Q: What does HSE06 on r2SCAN geometries give for an H atom (neighbours Zn at 1.79 Å (which has 4 O), Zn at 1.97 Å (4 O), In at 2.30 Å (5 O); nearest O at 2.30 and 2.36 Å) at interstitial H (charge 0; as H on metal; nearest metals Zn at 1.8 Å, Zn at 2.0 Å, In at 2.3 Å, Ga at 2.7 Å and Ga at 3.1 Å) in a-InGaZnO₄ obtained at a quenching rate of 270 K ps⁻¹ (remark: a learned potential made the glass; this form is never the stable one in HSE06)?
A: The s-projected atomic spin population (PAW sphere) is 0.217 electrons.

Q: What does optB88-vdW//rev-vdW-DF2 give for splitting of CH₃N(C)CH* into co-products CH₃NC* and CH* on the (111) face of rhodium (remark: not checked against measurements)?
A: The reaction energy with each species adsorbed separately is -0.77 eV.

Task: estimate the CCSD(T)//ωB97X-D3(BJ) result for the gas-phase dissociative ionization e⁻ + RuCp(CO) → RuCp + CO⁺ + 2 e⁻ (remark: not checked against measurements; some of this molecule's thresholds have a large triples correction).
Answer: thermodynamic threshold energy at 0 K 16.34 eV

Task: estimate the rev-vdW-DF2//r2SCAN+rVV10 result for the etch step (*Ge)SiCl3 + Cl(g) → *Ge• + SiCl4(g) (Cl• breaking the last Si-Ge back bond, from the Si side; once the site has reacted with 2 Cl2; Ge in place of two of the site's Si neighbours) on Si(100)-(2×1), with one Cl on each dimer atom (1.18 nm² cell) (remark: r2SCAN+rVV10 missed its lab check on barriers; includes the strain of a crowded layer; semilocal DFT tends to lower or remove radicals' barriers).
Answer: E(TS) − E(adsorbed state) 0.31 eV and ETS − E_products(ads) 4.43 eV

Task: estimate the PBEsol ΔSCF on r2SCAN+rVV10 geometries result for a surface O atom (bonded to H and 2 Hf, and to Hf of the adsorbate; 0.2 Å above the adsorbate-free surface's top heavy atom) beside the adsorbed product of the step O-Hf(NEtMe)3* + H2O → O-Hf(NEtMe)2(OH)* + HNEtMe (earlier: Hf(NEtMe)4 binds at O-H and loses NEtMe as HNEtMe) on hydroxylated monoclinic HfO2(001), with 7.6 bridging OH per nm² (coverage 0.95 per nm²) (remark: its lab check passed, but had no case like this; the product may have lower forms).
Answer: O 1s XPS peak position on a binding-energy scale zeroed at the adsorbate-free surface's vacuum level and calibrated with one measured line 537.30 eV and O 1s core-level shift with respect to the substrate line 1.89 eV

Task: estimate the r2SCAN result for a gadolinium-on-indium substitution in bixbyite diindium trioxide (Ia3̄) (at the 24d position, 6 × O at ⟨d⟩ = 2.19 Å).
Answer: closest gadolinium–oxygen distance, charge state 0 2.23 Å and distance of the Gd atom from the lattice site, charge 0 0.01 Å

Q: What does ωB97M-V//ωB97X-D3(BJ) give for gaseous Os(OH)2 (name: dihydroxoosmium) (remark: a ground state's spin is unsure)?
A: The spin degeneracy of the electronic ground state is 3.

Q: What does HSE06 give for a defect pair of a fluorine-on-oxygen substitution and oxygen on the nitrogen site in sinoite (disilicon dinitride oxide) (ground-state structure at each charge state q) (remark: the pair may not be bound; not checked against measurements)?
A: The Ω_rel for q = +2 with EF at the valence-band maximum is -5.0 Å3, the relaxation volume at charge +2, Fermi level at the bottom of the conduction band is 13.5 Å3, the ∂E^f/∂ε_biax, (001) plane, tensile ε > 0, q = +2, EF = VBM is 89 meV/% and the linear coefficient of E_f(ε) for uniaxial stress in the [100] direction, ε > 0 in tension, charge state +2, εF at the VBM is 74 meV/%.

Task: estimate the r2SCAN on HSE06 geometries result for As on Si's site next to interstitial F in alpha-quartz SiO2 (P3221) (charge +1, spin 1/2, about C1 symmetry, nucleus: As with 4 O at 1.68 to 1.69 Å, part of the defect, 2.35 Å from the atom with the most spin).
Answer: CQ(⁷⁵As) 32.5 MHz and net spin within the atom's Voronoi cell -0.004 electrons

Task: estimate the optB88-vdW//rev-vdW-DF2 result for CCHCH₂CHC* dissociation to CCHCHCHC* + H* at the (111) surface of iridium (remark: not checked against measurements).
Answer: reaction energy with each species adsorbed separately 0.09 eV

Q: What does transition-state theory on rev-vdW-DF2//r2SCAN+rVV10 give for the reaction Ru(tmm)(CO)3 → Ru(tmm)(CO)2* + CO (Ru(tmm)(CO)3 = tricarbonyl(trimethylenemethane)ruthenium) at a full inhibitor layer of 3-hexyne (bound by hexyne + H* → C6H11*; 2.7 per nm²) on amorphous MoO₃ surface bearing 4.1 OH groups per square nanometer, a model of the native oxide on Mo metal (1.46 nm² supercell, gas pressure 10 Pa) (remark: not checked against measurements; an unconfirmed saddle; one patch of a glass that a learned potential made; with estimated vibrations)?
A: The Arrhenius activation energy of the surface reaction starting from the adsorbed state at 250 °C is 1.98 eV, the log10 of the surface reaction rate constant relative to the adsorbed state, k in s⁻¹, T = 250 °C is -5.6, the decadic logarithm of the reverse reaction rate constant, k in s⁻¹, at 250 °C is 10.6 and the log10 of the reactive sticking probability at 250 °C is -19.7.

Q: What does RPBE//rev-vdW-DF2 give for the reaction Ru(chd)(CO)2* → Ru(chd)(CO)* + CO* on Ru(10-11) (chd: 1,3-cyclohexadiene) (remark: this method puts whole depositions too far uphill)?
A: The reaction energy with each species adsorbed separately is -0.23 eV.

Task: estimate the detailed balance with unit sticking on optB88-vdW//rev-vdW-DF2 result for surface-bound CH₃NC(CH₃)NCH₂ on aluminum-terminated θ-CuAl₂(001) (remark: the same calculation in rev-vdW-DF2 missed its lab check on binding energies).
Answer: common logarithm of the desorption rate coefficient k_des in s⁻¹ at 200 °C -17.9, common logarithm of the desorption rate coefficient k_des in s⁻¹ at 300 °C -11.5 and common logarithm of the desorption rate coefficient k_des in s⁻¹ at 400 °C -7.0

Q: What does r2SCAN + a Boltzmann size-effect model give for hcp zinc metal (single-crystalline, (112̄0) top surface, in-plane current with I ⟂ [11̄00], specularity parameter p = 0 at all surfaces)?
A: The ρ_film (5 nm, 295 K) is 14.6 μΩ cm, the ρ_film (10 nm, 295 K) is 11.2 μΩ cm and the ρ_film (20 nm, 295 K) is 9.36 μΩ cm.

Q: What does r2SCAN with HSE06 band edges give for an erbium-on-zinc substitution in wurtzite zinc monoxide (P6₃mc) (Δμi = 0 for all elements, relative to the elemental phases) (remark: the guest's 4f shell is frozen; not checked against measurements)?
A: The defect formation energy with EF halfway between the VBM and CBM is -4.91 eV and the defect charge state q (EF at midgap) is 1 e.

Task: estimate the r2SCAN + SOC result for cubic Laves phase HfNi₂ (at the r2SCAN equilibrium geometry).
Answer: ⟨vF⟩ 2.99 ×10⁵ m/s

Q: What does CCSD(T)//ωB97X-D3(BJ) give for the reaction TaS₂(g) + e⁻ → TaS⁻(g) + S(g) (remark: not checked against measurements)?
A: The thermodynamic threshold energy at 0 K is 3.94 eV.

Q: What does HSE06 give for the F_O defect in a-Ga-Zn-O (Ga/Zn = 2/1) (site: O, original bond lengths: O–Ga 1.85 and 1.92 Å, O–Zn 2.20 and 2.24 Å) (remark: a learned potential made the glass; not checked against measurements; one site in one model; may include the glass's own relaxation; includes a lasting rearrangement of the glass)?
A: The charge-state transition level (-/+) under the CBM is -0.68 eV.

Task: estimate the rev-vdW-DF2 result for the surface reaction cyclo[CH(O)CH₂CHCHCHCH₂CH₂CH](ads) → cyclo[CH(O)CH₂CHCHCHCHCH₂CH](ads) + H(ads) on Cu(111).
Answer: d(C–H) at the transition state for the bond being cleaved 1.58 Å, transition-state imaginary-mode wavenumber with immobile slab atoms, sign dropped 997 1/cm, Bader charge on the adsorbate in the transition state (net) -1.05 e and zero-point vibrational energy correction to the forward reaction barrier -0.16 eV

Task: estimate the RPBE result for a single Ru adatom on the Mo_0.75Al_0.25 top layer of Mo(110) (remark: the same calculation in r2SCAN+rVV10 missed its lab check on metal adatoms; the added element's arrangement is assumed).
Answer: Eb of the adatom relative to the free atom (negative = bound) -5.495 eV

Task: estimate the transition-state theory on optB88-vdW//r2SCAN+rVV10 (no better than guessing on published processes) result for the initial uptake of bis(ethylbenzene)molybdenum with no inhibitor on H/Si(100)-(2×1) (1 H per dimer atom) vs a-SiO₂ (OH density 4.1 nm⁻²) (gas-phase precursor at a pressure of 10 Pa) (remark: r2SCAN+rVV10 missed its lab check on sticking probabilities; first steps on ideal surfaces, not a film's selectivity; one patch of a glass that a learned potential made; the limits are for a further step that takes 1 s or no time; the slab has a lower form; this approach missed its lab check on selectivity; uptake on H-terminated Si is rough; uptake on SiO2 is rough).
Answer: lower bound on log10 of the ratio of the uptake rate on H-terminated Si to that on SiO₂ at 150 °C -16.7, lower bound on log10 of the ratio of the uptake rate on H-terminated Si to that on SiO₂ at 250 °C -12.6, lower bound on log10 of the ratio of the uptake rate on H-terminated Si to that on SiO₂ at 350 °C -10.5, upper bound on log10 of the ratio of the uptake rate on H-terminated Si to that on SiO₂ at 150 °C -8.0, upper bound on log10 of the ratio of the uptake rate on H-terminated Si to that on SiO₂ at 250 °C -3.8 and upper bound on log10 of the ratio of the uptake rate on H-terminated Si to that on SiO₂ at 350 °C -0.9

Task: estimate the PBE0-D3(BJ) result for gaseous AlH(CH3)I.
Answer: permanent dipole moment 1.80 D, HOMO energy -7.50 eV, theoretical HOMO–LUMO energy gap 6.04 eV, zero-point vibrational energy (ZPVE) 112.6 kJ/mol and molar entropy in the standard state at 298 K 335 J/(mol K)

Task: estimate the HSE06 result for an O vacancy (charge +1; the missing O was bonded to 1 In and 3 Ga; nearest metals Ga at 2.1 Å, In at 2.1 Å, Ga at 2.2 Å, Ga at 2.4 Å and Ga at 3.2 Å) in a-InGaO (In:Ga = 1:2) (remark: not checked against measurements; a learned potential made the glass; it may ionize in a larger cell).
Answer: ΔE vs. the mean of the q+1 and q−1 charge states (state q never stable if ΔE > 0) 0.62 eV

Q: What does B2GP-PLYP-D3(BJ)//ωB97X-D3(BJ) give for the gas-phase dissociative electron attachment e⁻ + SiMe(NH2) → Si(NH2)⁻ + CH3 (remark: not checked against measurements; a ground state's spin is unsure)?
A: The thermodynamic threshold energy at 0 K is 3.07 eV.

Task: estimate the PBEsol result for Zr at the coincidence interface of Ru(0001) with β-Si₃N₄(0001) (areal solute density 1/1.58 nm⁻², commensurate 25:3 surface cells, θ = 30°, ε(Si₃N₄) = 2.6%, 2.6%) (remark: the same calculation in r2SCAN missed its lab check; an idealized interface, with no sites tried inside the Si3N4).
Answer: change in ideal work of separation per segregant atom, Rice-Wang thermodynamic model, segregant on the Ru fracture surface (negative if embrittling) 0.78 eV

Q: What does r2SCAN give for an O atom (bonded to 1 In and 2 Ga; 3.28 Å from the defect) at interstitial H (charge -1; as a hydroxyl; nearest metals Zn at 2.5 Å, Zn at 2.5 Å, In at 2.6 Å, In at 2.9 Å and In at 3.0 Å) in amorphous mixed oxide of indium, gallium and zinc in the atomic proportions 4:2:3 (remark: not checked against measurements; a learned potential made the glass; it may ionize in a larger cell; metals trap two of the electrons, and in HSE06 such forms are almost never as stable as charge +1; without the cell's charged background, about 0.2 eV higher per unit of positive charge; with the core hole its sign may differ)?
A: The initial-state O 1s core-level shift (CLS) from the mean O binding energy in the defect-free film is -0.33 eV and the initial-state O 1s core-level shift (CLS) from the same atom's binding energy in the pristine structure is 0.09 eV.

Q: What does PBEsol (partly with r2SCAN force constants) + T-matrix and Boltzmann transport give for a lead-on-germanium substitution in zincblende Ge₀.₅Si₀.₅ (ordered model, charge q = 0) (remark: the same calculation in r2SCAN missed its lab check; the real, disordered material conducts heat much less well)?
A: The defect density threshold for 10% suppression of κph at T = 300 K is 8.3e+17 cm^-3 and the defect density threshold for 50% suppression of κph at T = 300 K is 4.1e+19 cm^-3.

Q: What does transition-state theory on CCSD(T)//PBE0-D3(BJ) with Lindemann falloff give for the gas-phase reaction AlH2(CH3) → AlH(CH2) + H2 (remark: the same calculation in ωB97M-V missed its lab check on main-group rates)?
A: The common logarithm of the gas-phase rate coefficient in s⁻¹ at 300 °C, N₂ pressure 100 Pa is -13.6.

Task: estimate the LAK on r2SCAN geometries result for a Zn atom (bonded to 4 O; 2.89 Å from the defect) at interstitial H (charge -1; as H on metal; nearest metals Ga at 1.6 Å, In at 2.4 Å, Zn at 2.9 Å, Ga at 2.9 Å and Ga at 3.0 Å) in amorphous mixed oxide of indium, gallium and zinc in the atomic proportions 1:3:6 (remark: such values missed their lab check; a learned potential made the glass; usually not the lowest form at this charge).
Answer: ⁶⁷Zn C_Q -14.1 MHz

Task: estimate the HSE06 on r2SCAN+rVV10 geometries result for a Pbcn ZrO₂ (010) slab in vacuum (5 cation layers) (Miller indices referred to a 5.0 × 5.6 × 5.2 Å cell, clean surface) (remark: not checked against measurements; the Pbcn crystal isn't quite a minimum; it may have no barrier to the lower form; only metastable; the k-mesh can miss a band edge).
Answer: ionization energy (IE) on the side with the higher vacuum energy 5.25 eV, ionisation energy on the lower-vacuum-level side 5.22 eV, χ (face with higher E_vac) 1.27 eV, electron affinity Eea of the termination with the lower vacuum energy 1.23 eV and theoretical bandgap energy (counting any surface states) 4.0 eV

Q: What does optB88-vdW//rev-vdW-DF2 give for the dissociation step *Co(CH₂CHCH₂)(CO) → *Co(CH₂CHCH₂) + *CO on the (100) facet of CoSi terminated by both Co and Si (remark: the same calculation in rev-vdW-DF2 missed its lab check)?
A: The activation barrier relative to the adsorbed reactant is 0.28 eV.

Task: estimate the PBEsol result for wurtzite AlN co-doped with Mg (8.33% of cation sites) and Si (8.33% of cation sites) ((0001) film, -3% biaxial strain, one Al₄₀Mg₄Si₄N₄₈ SQS, single-domain) (remark: not checked against measurements).
Answer: stress-form piezoelectric constant (e33) 1.04 C m⁻², stress-form piezoelectric constant (e31) -0.80 C m⁻², stress-form piezoelectric constant (e15) -0.57 C m⁻² and effective piezoelectric stress coefficient e31,f of a clamped film -1.07 C m⁻²